Compound & Symmetry & Theory & Result \\
\hline
K3Ag2Cl6 & I4/mmm & r2SCAN+rVV10 & number of electrons in occupied 3p states per K atom 6.0; occupied K 3p band centre relative to E$_{F}$ -12.39 eV; number of electrons in occupied 4d states per Ag atom 9.7; occupied Ag 4d band centre relative to E$_{F}$ -3.03 eV; number of electrons in occupied 3p states per Cl atom 5.7; occupied Cl 3p band centre relative to E$_{F}$ -2.29 eV \\
Sc3CoGa2 & Pnma & r2SCAN meta-GGA & number of electrons in occupied 4p states per Ga atom 2.7; occupied Ga 4p band centre relative to E$_{F}$ -2.02 eV \\
WCoCa$_{2}$O$_{6}$ & C2/m & r2SCAN+U & number of electrons in occupied 3d states per Co atom 7.2; centroid of the occupied Co 3d PDOS (E$_{VBM}$ = 0) -2.59 eV; number of electrons in occupied 5d states per W atom 3.0; centroid of the occupied W 5d PDOS (E$_{VBM}$ = 0) -5.17 eV; number of electrons in occupied 2p states per O atom 5.1; centroid of the occupied O 2p PDOS (E$_{VBM}$ = 0) -3.19 eV \\
Ga$_{6}$Fe$_{6}$Zr & Immm & r2SCAN meta-GGA & number of electrons in occupied 4d states per Zr atom 3.2; occupied Zr 4d band centre relative to E$_{F}$ -2.39 eV; number of electrons in occupied 3d states per Fe atom 6.7; occupied Fe 3d band centre relative to E$_{F}$ -2.58 eV; number of electrons in occupied 4s states per Ga atom 1.2; occupied Ga 4s band centre relative to E$_{F}$ -6.77 eV \\
Ru$_{6}$CrTi$_{5}$ & Immm & r2SCAN meta-GGA & number of electrons in occupied 3d states per Ti atom 2.7; occupied Ti 3d band centre relative to E$_{F}$ -2.76 eV; number of electrons in occupied 3d states per Cr atom 4.9; occupied Cr 3d band centre relative to E$_{F}$ -2.38 eV; number of electrons in occupied 4d states per Ru atom 7.4; occupied Ru 4d band centre relative to E$_{F}$ -3.00 eV \\
ScIr2PdB & P4/mmm & r2SCAN meta-GGA & number of electrons in occupied 3d states per Sc atom 1.7; occupied Sc 3d band centre relative to E$_{F}$ -3.05 eV; number of electrons in occupied 5d states per Ir atom 8.0; occupied Ir 5d band centre relative to E$_{F}$ -3.20 eV; number of electrons in occupied 4d states per Pd atom 9.2; occupied Pd 4d band centre relative to E$_{F}$ -3.94 eV \\
C$_{16}$H$_{12}$BClN$_{2}$ & P2$_{1}$ & r2SCAN+rVV10 & number of electrons in occupied 2p states per C atom 2.7; centroid of the occupied C 2p PDOS (E$_{VBM}$ = 0) -5.69 eV; number of electrons in occupied 1s states per H atom 0.6; centroid of the occupied H 1s PDOS (E$_{VBM}$ = 0) -6.98 eV; number of electrons in occupied 2p states per B atom 1.5; centroid of the occupied B 2p PDOS (E$_{VBM}$ = 0) -5.72 eV \\
NpNaO$_{4}$ & Cmmm & r2SCAN meta-GGA & number of electrons in occupied 6d states per Np atom 1.7; centroid of the occupied Np 6d PDOS (E$_{VBM}$ = 0) -3.50 eV; number of electrons in occupied 5f states per Np atom 3.6; centroid of the occupied Np 5f PDOS (E$_{VBM}$ = 0) -2.14 eV; number of electrons in occupied 2p states per O atom 4.4; centroid of the occupied O 2p PDOS (E$_{VBM}$ = 0) -2.36 eV \\